Calculated properties

Task: estimate the DD-PBE0 on HSE06 geometries result for Vac_Si–Hᵢ in low quartz (SiO₂) (charge -2, spin 1/2, about C1 symmetry, nucleus: Si with 5 O at 1.63 to 1.87 Å, 1.64 Å from the atom with the most spin).
Answer: spin-up minus spin-down electron count in the atom's Voronoi cell -0.013 electrons

Q: What does r²SCAN give for a Ga atom (with a share of the trapped electrons; neighbours O at 1.88, 1.88 and 1.93 Å; nearest metal In at 2.64 Å; 2.56 Å from the defect) at interstitial H (charge -1; as a hydroxyl; nearest metals Zn at 2.4 Å, Zn at 2.4 Å, In at 2.5 Å, Ga at 2.6 Å and In at 2.6 Å) in amorphous InGaZnO4 (cooled at 270 K/ps) (remark: such values missed their lab check; a learned potential made the glass; metals trap two of the electrons, and in HSE06 such forms are almost never as stable as charge +1; the sign means little, as η is near 1)?
A: The ⁷¹Ga NMR quadrupolar coupling parameter C_Q is 8.5 MHz and the EFG asymmetry parameter η is 0.75.